Crystal  Symmetry  Functional  Result
cubic VFeSb(100) surface  -  r2SCAN+rVV10  E$_{surf}$ 1.83 J/m^2
Cu$_2$CdSnSe$_2$S$_2$  C2, monoclinic  DFT-HSE06  calculated band gap E$_g$ 0.95 eV
Ni$_4$GaP(010) surface  Pmc2$_1$, orthorhombic  RPA, on RPBE's structures  H adsorption energy (RPA) -0.41 eV; CO adsorption energy (RPA) -1.34 eV; atomic hydrogen adsorption energy minus CO adsorption energy within the random-phase approximation (RPA) 0.93 eV
BaMn$_3$Co$_8$Sn$_3$As$_2$  P4/mmm, tetragonal  DFT-r2SCAN  B$_0$ 105 GPa